K<sub>5</sub>AuAs<sub>2</sub> (space group R-3m, No. 166) | TPSSh | theoretical minimum vertical band gap 1.557 eV
CaTlSbBr<sub>6</sub> (space group P312, No. 149) | ωB97X | theoretical energy gap 7.31 eV
Y<sub>2</sub>CuIn (space group Fm-3m, No. 225) | r2SCAN meta-GGA | electronic density of states near the Fermi level (within about 0.2 eV) 0.642 states/eV per atom | mean Fermi velocity ⟨v<sub>F</sub>⟩ 3.127 10⁵ m/s | G<sub>Hill</sub> 32.83 GPa | Young's modulus (Voigt–Reuss–Hill average) 84.74 GPa | elastic constant C<sub>11</sub> 100.8 GPa | elastic constant C<sub>12</sub> 50.84 GPa
Rb<sub>2</sub>SeI<sub>4</sub> (space group I4/mmm, No. 139) | LAK | theoretical minimum vertical band gap 1.804 eV
Ag<sub>2</sub>HgGeTe<sub>4</sub> (space group I-4, No. 82) | r2SCAN meta-GGA (remark: doubtful: the gap is so narrow that the bands may be crossed or inverted) | theoretical energy gap 0.09 eV
In<sub>3</sub>RhGa<sub>2</sub> (space group Immm, No. 71) | HSEsol | wavenumber of the lowest-lying optical phonon at the Brillouin zone centre (negative if imaginary) 32.65 cm⁻¹
Na<sub>2</sub>YBiO<sub>4</sub> (space group P2/m, No. 10), at p = 2.5 GPa | evGW0@PBEsol | theoretical energy gap 3.48 eV
LiCdPSe4 (space group I-4) | DFT (PBEsol) | mean atomic volume 26.2 Å³ per atom
CdNiC<sub>2</sub>O<sub>6</sub> (space group R-3, No. 148), biaxial ε<sub>∥</sub> = +2%, (0001) plane | PBEsol+SOC | maximum spin magnetic moment on a single atom 1.586 Bohr magnetons | largest absolute orbital contribution to an atom's magnetic moment 0.152 Bohr magnetons
Mg2AlBiO6 (space group R3) | r2SCAN meta-GGA | theoretical energy gap 2.31 eV
Cd<sub>5</sub>ZnSe<sub>2</sub>Te<sub>4</sub> (space group P3m1, No. 156) | r2SCAN meta-GGA | unit-cell parameter a 4.483 angstrom | unit-cell parameter c 22.02 angstrom | mass density 5.616 g/cm^3 | mean nearest-neighbor separation 2.701 angstrom
Sr2RuCdO6 (space group C2/m) | DFT (PBEsol) | magnetic moment 0.20 Bohr magnetons per atom
Al<sub>2</sub>SiS (space group I-42d, No. 122) | DFT (PBEsol) | bulk modulus 69 GPa
HfZr<sub>2</sub>GeO<sub>8</sub> (space group P2/m, No. 10) | HSE06 hybrid DFT | theoretical energy gap 4.05 eV
CaPd<sub>2</sub>PSi (space group I4mm, No. 107) | MACE-MPA-0 (machine-learned potential) | G<sub>Hill</sub> 38.39 GPa | Young's modulus (Voigt–Reuss–Hill average) 102.0 GPa | elastic constant C<sub>11</sub> 149.6 GPa | elastic constant C<sub>12</sub> 50.89 GPa | elastic constant C<sub>13</sub> 85.02 GPa | elastic constant C<sub>33</sub> 159.3 GPa
LaYO<sub>2</sub>H<sub>2</sub> (space group P-4m2, No. 115) | r2SCAN meta-GGA | unit-cell parameter a 3.858 angstrom | unit-cell parameter c 11.03 angstrom | mass density 5.295 g/cm^3 | mean nearest-neighbor separation 2.355 angstrom
MgCd2S3 (space group Immm) | HSE06 hybrid DFT | theoretical minimum vertical band gap 1.700 eV
BaZrV<sub>2</sub>O<sub>8</sub> (space group P-3m1, No. 164) | BEEF-vdW (remark: without LO-TO splitting) | highest phonon wavenumber at q = 0 (without LO–TO splitting) 936 cm⁻¹
ordered Cd<sub>0.4</sub>Hg<sub>0.4</sub>Zn<sub>0.2</sub>S (space group I-4m2, No. 119), biaxial ε<sub>∥</sub> = -1.5%, (001) plane | HSE06 hybrid DFT | theoretical energy gap 1.46 eV
PbGeTe<sub>4</sub> (space group I422, No. 97), biaxial ε<sub>∥</sub> = +1%, (001) plane | OFR2 | electronic density of states near the Fermi level (within about 0.2 eV) 0.153 states/eV per atom | elastic strain energy 1.478 meV/atom | ⟨σ<sub>∥</sub>⟩ (tension positive) 0.867 GPa
Ca2SiO4 (space group P21/m) | rigid-ion Morse (force field) (remark: doubtful) | G<sub>Hill</sub> 44.56 GPa | Young's modulus (Voigt–Reuss–Hill average) 116.7 GPa | energy per atom referenced to the Pnma structure -2.60 meV/atom | Hill-averaged Poisson ratio 0.310 | speed of sound (longitudinal, polycrystalline) 7.238 km s⁻¹ | polycrystalline shear wave velocity 3.798 km s⁻¹; vs measured: Ca2SiO4 (phase not stated): Young's modulus 140 GPa
Ti<sub>2</sub>Co<sub>2</sub>Al (space group Immm, No. 71) | r2SCAN+rVV10 | mean atomic volume 13.5 Å³ per atom
wurtzite zinc telluride (space group P6<sub>3</sub>mc, No. 186), biaxial ε<sub>∥</sub> = -1.2%, (10-10) plane | vdW-DF3-opt1 | elastic strain energy 2.977 meV/atom | ⟨σ<sub>∥</sub>⟩ (tension positive) -1.151 GPa
BeHg<sub>2</sub>Zn<sub>2</sub>Te<sub>5</sub> (space group R3m, No. 160) | DFT (PBEsol) | harmonic mean of the directional hole effective masses 0.095 m0